## RbUPuO<sub>6</sub> (C2/m, no. 12)
r²SCAN+U results
EFG V<sub>zz</sub> (Rb): 1.01 ×10²¹ V/m²
rubidium electric field gradient (EFG) asymmetry parameter: 0.71
Rb NQCC (absolute value): 3.26 MHz
max. NQR freq. (Rb): 1.76 MHz

## NaSrBiBr6 (P-31c)
r²SCAN+rVV10 results
EFG V<sub>zz</sub> (Na): 0.096 ×10²¹ V/m²
sodium electric field gradient (EFG) asymmetry parameter: 0.00
Na NQCC (absolute value): 0.242 MHz
max. NQR freq. (Na): 0.121 MHz
EFG V<sub>zz</sub> (Sr): 1.68 ×10²¹ V/m²
strontium electric field gradient (EFG) asymmetry parameter: 0.00

## Rb<sub>3</sub>SI (Pnma, no. 62)
r²SCAN+rVV10 results
EFG V<sub>zz</sub> (S): 1.17 ×10²¹ V/m²
sulfur electric field gradient (EFG) asymmetry parameter: 0.18
S NQCC (absolute value): 1.97 MHz
max. NQR freq. (S): 0.989 MHz
EFG V<sub>zz</sub> (I): 3.36 ×10²¹ V/m²
iodine electric field gradient (EFG) asymmetry parameter: 0.92

## MgNb<sub>3</sub>Se<sub>6</sub> (P6<sub>3</sub>22, no. 182)
r²SCAN results
EFG V<sub>zz</sub> (Mg): -0.64 ×10²¹ V/m²
magnesium electric field gradient (EFG) asymmetry parameter: 0.00
Mg NQCC (absolute value): 3.10 MHz
max. NQR freq. (Mg): 0.929 MHz
EFG V<sub>zz</sub> (Se): -4.67 ×10²¹ V/m²
selenium electric field gradient (EFG) asymmetry parameter: 0.83

## Rh<sub>2</sub>FeAl (P4/mmm, no. 123)
r²SCAN results
EFG V<sub>zz</sub> (Rh): -2.16 ×10²¹ V/m²
rhodium electric field gradient (EFG) asymmetry parameter: 0.47
EFG V<sub>zz</sub> (Fe): 2.42 ×10²¹ V/m²
iron electric field gradient (EFG) asymmetry parameter: 0.00
EFG V<sub>zz</sub> (Al): 0.38 ×10²¹ V/m²
aluminum electric field gradient (EFG) asymmetry parameter: 0.00

## KZr2F8 (C2/m)
r²SCAN results
EFG V<sub>zz</sub> (K): 0.16 ×10²¹ V/m²
potassium electric field gradient (EFG) asymmetry parameter: 0.40
K NQCC (absolute value): 0.227 MHz
max. NQR freq. (K): 0.117 MHz
EFG V<sub>zz</sub> (Zr): -1.95 ×10²¹ V/m²
zirconium electric field gradient (EFG) asymmetry parameter: 0.77

## TlCaCeBr6 (P-31c)
r²SCAN+U results
EFG V<sub>zz</sub> (Br): -8.02 ×10²¹ V/m²
bromine electric field gradient (EFG) asymmetry parameter: 0.38
Br NQCC (absolute value): 59.9 MHz
max. NQR freq. (Br): 30.7 MHz

## CsPtSn2 (Cmcm)
r²SCAN results
EFG V<sub>zz</sub> (Cs): -8.02 ×10²¹ V/m²
cesium electric field gradient (EFG) asymmetry parameter: 0.78
Cs NQCC (absolute value): 0.665 MHz
max. NQR freq. (Cs): 0.133 MHz
EFG V<sub>zz</sub> (Sn): -2.06 ×10²¹ V/m²
tin electric field gradient (EFG) asymmetry parameter: 0.51

## Na4In3AlS8 (R-3m)
r²SCAN results
EFG V<sub>zz</sub> (In): 1.75 ×10²¹ V/m²
indium electric field gradient (EFG) asymmetry parameter: 0.00
In NQCC (absolute value): 32.7 MHz
max. NQR freq. (In): 5.45 MHz
EFG V<sub>zz</sub> (Al): 0.182 ×10²¹ V/m²
aluminum electric field gradient (EFG) asymmetry parameter: 0.00

## BaPtAg (P-6m2, no. 187)
r²SCAN results
EFG V<sub>zz</sub> (Ba): -5.85 ×10²¹ V/m²
barium electric field gradient (EFG) asymmetry parameter: 0.00
Ba NQCC (absolute value): 33.4 MHz
max. NQR freq. (Ba): 16.7 MHz
EFG V<sub>zz</sub> (Ag): 14.4 ×10²¹ V/m²
silver electric field gradient (EFG) asymmetry parameter: 0.00

## Ag<sub>4</sub>MnCl<sub>6</sub>F (F-43m, no. 216)
r²SCAN+U+rVV10 results
EFG V<sub>zz</sub> (Ag): 2.62 ×10²¹ V/m²
silver electric field gradient (EFG) asymmetry parameter: 0.00
EFG V<sub>zz</sub> (Mn): 0.00 ×10²¹ V/m²
EFG V<sub>zz</sub> (Cl): -13.1 ×10²¹ V/m²
chlorine electric field gradient (EFG) asymmetry parameter: 0.80
Cl NQCC (absolute value): 25.9 MHz

## ordered Hf<sub>2.5</sub>Zr<sub>0.5</sub>C<sub>2</sub> (C2/m, no. 12)
r²SCAN results
EFG V<sub>zz</sub> (Zr): -2.26 ×10²¹ V/m²
zirconium electric field gradient (EFG) asymmetry parameter: 0.55
Zr NQCC (absolute value): 9.62 MHz
max. NQR freq. (Zr): 2.74 MHz

## MnNi<sub>2</sub>Rh<sub>3</sub> (Cmmm, no. 65)
r²SCAN results
EFG V<sub>zz</sub> (Mn): 0.69 ×10²¹ V/m²
manganese electric field gradient (EFG) asymmetry parameter: 0.05
Mn NQCC (absolute value): 5.53 MHz
max. NQR freq. (Mn): 1.66 MHz
EFG V<sub>zz</sub> (Ni): 0.50 ×10²¹ V/m²
nickel electric field gradient (EFG) asymmetry parameter: 0.16

## ZnMnGa<sub>4</sub>S<sub>8</sub> (C2, no. 5)
r²SCAN results
EFG V<sub>zz</sub> (Zn): 1.40 ×10²¹ V/m²
zinc electric field gradient (EFG) asymmetry parameter: 0.14
Zn NQCC (absolute value): 4.13 MHz
max. NQR freq. (Zn): 1.23 MHz
EFG V<sub>zz</sub> (Mn): 1.24 ×10²¹ V/m²
manganese electric field gradient (EFG) asymmetry parameter: 0.25

## Rb<sub>6</sub>CrP<sub>4</sub> (P6<sub>3</sub>mc, no. 186)
r²SCAN+rVV10 results
EFG V<sub>zz</sub> (Cr): 0.28 ×10²¹ V/m²
chromium electric field gradient (EFG) asymmetry parameter: 0.00
Cr NQCC (absolute value): 1.03 MHz
max. NQR freq. (Cr): 0.515 MHz

## Zr<sub>2</sub>Pd<sub>2</sub>Zn<sub>3</sub> (C2/m, no. 12)
r²SCAN results
EFG V<sub>zz</sub> (Zr): -2.43 ×10²¹ V/m²
zirconium electric field gradient (EFG) asymmetry parameter: 0.07
Zr NQCC (absolute value): 10.4 MHz
max. NQR freq. (Zr): 3.10 MHz
EFG V<sub>zz</sub> (Pd): 5.25 ×10²¹ V/m²
palladium electric field gradient (EFG) asymmetry parameter: 0.91

## K<sub>2</sub>VSe<sub>2</sub>S (P-1, no. 2)
r²SCAN+rVV10 results
EFG V<sub>zz</sub> (V): 6.68 ×10²¹ V/m²
vanadium electric field gradient (EFG) asymmetry parameter: 0.37
V NQCC (absolute value): 8.40 MHz
max. NQR freq. (V): 1.77 MHz
EFG V<sub>zz</sub> (S): -2.05 ×10²¹ V/m²
sulfur electric field gradient (EFG) asymmetry parameter: 0.26

## HfTi<sub>4</sub>Cu (P4/mmm, no. 123)
r²SCAN results
EFG V<sub>zz</sub> (Hf): -13.9 ×10²¹ V/m²
hafnium electric field gradient (EFG) asymmetry parameter: 0.00
Hf NQCC (absolute value): 1134 MHz
max. NQR freq. (Hf): 243 MHz
EFG V<sub>zz</sub> (Cu): -4.05 ×10²¹ V/m²
copper electric field gradient (EFG) asymmetry parameter: 0.00

## ScHf3Sn2C2 (P3m1)
r²SCAN results
EFG V<sub>zz</sub> (Sc): 1.46 ×10²¹ V/m²
scandium electric field gradient (EFG) asymmetry parameter: 0.00
Sc NQCC (absolute value): 7.74 MHz
max. NQR freq. (Sc): 1.66 MHz

## LaMg<sub>5</sub>Cu<sub>2</sub> (Immm, no. 71)
r²SCAN results
EFG V<sub>zz</sub> (La): 11.5 ×10²¹ V/m²
lanthanum electric field gradient (EFG) asymmetry parameter: 0.31
La NQCC (absolute value): 57.2 MHz
max. NQR freq. (La): 12.1 MHz
EFG V<sub>zz</sub> (Cu): 0.42 ×10²¹ V/m²
copper electric field gradient (EFG) asymmetry parameter: 0.17

## ZrSnF<sub>6</sub> (Fm-3m, no. 225)
r²SCAN results
EFG V<sub>zz</sub> (Zr): 0.00 ×10²¹ V/m²
EFG V<sub>zz</sub> (Sn): 0.00 ×10²¹ V/m²
EFG V<sub>zz</sub> (F): 5.48 ×10²¹ V/m²
fluorine electric field gradient (EFG) asymmetry parameter: 0.00

## MgAu<sub>5</sub>Ga (P4/mmm, no. 123)
r²SCAN results
EFG V<sub>zz</sub> (Mg): 0.01 ×10²¹ V/m²
EFG V<sub>zz</sub> (Ga): 3.07 ×10²¹ V/m²
gallium electric field gradient (EFG) asymmetry parameter: 0.00
Ga NQCC (absolute value): 12.7 MHz
max. NQR freq. (Ga): 6.34 MHz

## Rb<sub>2</sub>CaMnBr<sub>6</sub> (R-3, no. 148)
r²SCAN+U+rVV10 results
EFG V<sub>zz</sub> (Br): 14.3 ×10²¹ V/m²
bromine electric field gradient (EFG) asymmetry parameter: 0.06
Br NQCC (absolute value): 107 MHz
max. NQR freq. (Br): 53.3 MHz

## Y2SiTe (R-3m)
r²SCAN+rVV10 results
EFG V<sub>zz</sub> (Y): 0.56 ×10²¹ V/m²
yttrium electric field gradient (EFG) asymmetry parameter: 0.00
EFG V<sub>zz</sub> (Si): 0.07 ×10²¹ V/m²
silicon electric field gradient (EFG) asymmetry parameter: 0.00
EFG V<sub>zz</sub> (Te): 0.39 ×10²¹ V/m²
tellurium electric field gradient (EFG) asymmetry parameter: 0.00